CoPt7 (Fm-3m) by SCAN (remark: doubtful: it includes the strain energy of another functional's geometry) -> ΔH$_{mix}$ from the Fm-3m end members Co and Pt -67.30 meV per atom